[HSE] missing silicon atom near the interface of pseudomorphic Si0.5Ge0.5 on Si(001), 4.8 Å into Si from interface 1, 4-fold Si-coordinated site (remark: one site in one model; one charge is only metastable; this method missed its lab check): E(+1/0) − E_V, with E_V of Si0.5Ge0.5 = -0.34 eV, E_C − E_t (+1/0, Si0.5Ge0.5) = 1.07 eV, thermodynamic charge-state transition energy (+1/0) from the top of the silicon valence band = 0.17 eV, (+1/0) charge transition level below the CBM of Si = 0.95 eV
[HSE] a Ge dangling bond (backed by two Si and one Ge) with added OH near the interface of SiO2 on relaxed Si0.5Ge0.5(001), 0.5 Å into the Si0.5Ge0.5 from interface 2 (remark: one site in one model; one charge is only metastable; a lower structure may be missing; the passivant doesn't stay bonded at the defect; the defect moves or rebonds away from this site; its rebonding leaves an atom further out short of a bond; this method missed its lab check): E(0/-2) − E_V, with E_V of Si0.5Ge0.5 = 1.20 eV